Calculated properties

- SiGe (P63/mmc), +1.2% uniaxial deformation along [11-20]: GGA-PBEsol softest optical mode frequency at q = 0 (negative if unstable) 58.52 cm^-1
- K2PdO2 (Immm): GGA-PBE ΔH_f -1.12 eV per atom
- LiSbSe2 (R-3m): GGA-PBEsol softest optical mode frequency at q = 0 (negative if unstable) 60.32 cm^-1
- KErH2 (P-3m1): MACE-MPA-0 (machine-learned potential) elastic stiffness coefficient c11 77.58 GPa, elastic stiffness coefficient c12 21.48 GPa, elastic stiffness coefficient c13 -0.55 GPa, elastic stiffness coefficient c33 33.21 GPa, elastic stiffness coefficient c44 -2.61 GPa
- Zn2GaAl3O8 (Cm), +3% uniaxial deformation along [010]: LDA effective mass of electrons 0.30 m0
- GeS2 (Ibam), +2.4% biaxial strain parallel to (001): r2SCAN+D3(BJ) distance from Ge to its farthest first-shell neighbor 2.228 Å, strain along the (001) plane normal -0.050 %
- RbNaPb2I6 (P4/mmm): LDA softest optical mode frequency at q = 0 (negative if unstable) -79.81 cm^-1
- FeNiB2 (Amm2), +1.2% uniaxial deformation along [010]: LDA DOS near E_F (about ±0.2 eV) 0.527 states/eV per atom, ⟨v_F⟩ 2.245 10⁵ m/s, spin polarization near the Fermi level -14.51 %, largest local spin magnetic moment μ_spin 0.492 μ_B, E_strain 0.914 meV per atom, uniaxial normal stress (compression negative) 2.752 GPa